We ran HSE06 on Lu substituting for Ba (site 3 of 3) in Ba4Ta2O9 (P63/m) (1 in 8) and found that its computed largest energy gap near the Fermi level is 3.522 eV, its computed energy of the lowest unoccupied state relative to the highest occupied state is 1.495 eV, its total spin moment m_s of the cell is 1 Bohr magnetons and its max. atomic spin moment m_s is 0.235 Bohr magnetons.
We ran HSE06 on In substituting for Al in Sc2GaAlN4 (P2/m) (1 in 4) and found that its computed largest energy gap near the Fermi level is 2.523 eV and its computed energy of the lowest unoccupied state relative to the highest occupied state is 2.523 eV.
When Zn at the Mg position (ZnMg) (site 1 of 3) in Mg3Cd2HgTe6 (Cm) (1 out of 9) is calculated with HSE06, the computed largest energy gap near the Fermi level is 1.752 eV and the computed energy of the lowest unoccupied state relative to the highest occupied state is 1.752 eV.
When Mn at the Cr position (Mn_{Cr}) in CrVMoO7 (P-1) (1 out of 4) is calculated with HSE12s, the computed largest energy gap near the Fermi level is 3.551 eV, the computed energy of the lowest unoccupied state relative to the highest occupied state is 3.551 eV, the total spin moment m_s of the cell is 13 Bohr magnetons and the max. atomic spin moment m_s is 3.529 Bohr magnetons.
We ran HSE06 on As at the P position (AsP) in SrIn2P2 (R-3m) (1 out of 14) and found that its computed largest energy gap near the Fermi level is 0.820 eV and its computed energy of the lowest unoccupied state relative to the highest occupied state is 0.820 eV.
We ran HSE06 on neutral O in an interstitial position (O_{i}) in RbNaTeBr6 (P312) (calculated in a cell of 27 atoms) and found that its computed largest energy gap near the Fermi level is 2.700 eV and its computed energy of the lowest unoccupied state relative to the highest occupied state is 2.700 eV.
We ran DD-PBE0 on ordered Hf0.25Zr0.5Ti0.25O2 (C2/m) and found that its computed largest energy gap near the Fermi level is 4.325 eV and its computed energy of the lowest unoccupied state relative to the highest occupied state is 4.325 eV.
When Hg at the Al position (HgAl) in Al2BiSbO8 (Cmmm) (1 out of 4) is calculated with r2SCAN, the computed largest energy gap near the Fermi level is 1.140 eV and the computed energy of the lowest unoccupied state relative to the highest occupied state is 0.000 eV.
We ran AM05 on Zn3Al2S5Se (R3) and found that its computed largest energy gap near the Fermi level is 2.491 eV and its computed energy of the lowest unoccupied state relative to the highest occupied state is 2.491 eV.
We ran M05 on neutral Sb on the Ga site (SbGa) (next to 4 P) in ordered In0.4Ga0.6P0.6Sb0.4 (Cm) (calculated in a cell of 30 atoms) and found that its computed largest energy gap near the Fermi level is 0.966 eV and its computed energy of the lowest unoccupied state relative to the highest occupied state is 0.966 eV.
We ran DD-RSH-CAM on a neutral missing Ba atom (VBa) in monoclinic Ba2CuSi2O7 (calculated in a cell of 24 atoms) and found that its computed largest energy gap near the Fermi level is 3.388 eV, its computed energy of the lowest unoccupied state relative to the highest occupied state is 3.085 eV, its total spin moment m_s of the cell is 0.000 Bohr magnetons and its max. atomic spin moment m_s is 0.010 Bohr magnetons.
When a neutral Si self-interstitial (Si_{i}) in Sn4Ge3Si5 (Pm) (calculated in a cell of 24 atoms) is calculated with HISS, the computed largest energy gap near the Fermi level is 0.207 eV and the computed energy of the lowest unoccupied state relative to the highest occupied state is 0.207 eV.